Computed values

compound	system	theory	remark	result	experiment
Cu3Au-type Ir3Zr	-	r²SCAN	-	lattice constant a 3.956 Å	a = 3.943 Å (Cu3Au type)
wurtzite AlN with Sc on 25% of the cation sites, with the dopants confined to every second basal plane	stress-free, Al36Sc12N48 cell	HSE06	-	a 3.215 Å; cell length c 5.041 Å	-
BaTiO3 (perovskite, 8 f.u.) with 1 Mg-for-Ti and 2 Ta-for-Ti substitutions	most stable configuration found, fully relaxed, monoclinic Cm, pseudocubic a ≤ b ≤ c	LDA	not checked against measurements	lattice constant a 3.982 Å; b lattice parameter 3.982 Å; unit-cell dimension c 3.985 Å; volume per f.u. 63.17 Å³; mean octahedron–anion–octahedron bond angle 175.9 °; greatest deviation of any interaxial angle from 90° 0.1 °	-
polar Pca2₁ phase of HfO2 with 3.12 cat.% Ca and compensating vacancies on 1.56% of O sites	(001) film, in-plane biaxial strain +2%, a single quasi-random Hf31CaO63 configuration	r²SCAN	not checked against measurements	a 5.356 Å; unit-cell parameter b 5.134 Å; cell length c 5.024 Å	-
rutile TiO2 with 1 Sb for Ti and 1 N for O in 8 formula units	lowest arrangement found, stress-free, space group Imm2, the ideal rutile cell's axes a ≤ b	LDA	not checked against measurements	lattice constant a 4.576 Å; b lattice parameter 4.576 Å; unit-cell dimension c 2.957 Å; volume per f.u. 30.96 Å³; greatest deviation of any interaxial angle from 90° 0.3 °	-
polar orthorhombic HfO2 (space group Pca2_1) with 3.12% of the cations replaced by La and 3.12% by Nb	stress-free, Hf30LaNbO64 SQS supercell, one configuration	r2SCAN+rVV10	not checked against measurements	a 5.246 Å; unit-cell parameter b 5.037 Å; cell length c 5.062 Å	-
hexagonal niobium diboride	-	PBEsol	-	lattice constant a 3.096 Å; cell length c 3.288 Å	a = 3.085, c = 3.311 Å (hexagonal)
Ga-doped wurtzite Al0.67Sc0.33N with Ga on 16.7% of cation sites	(0001) film, in-plane biaxial strain +1%, a single quasi-random Al24Sc16Ga8N48 configuration	PBEsol	not checked against measurements	a 3.306 Å; cell length c 4.970 Å	-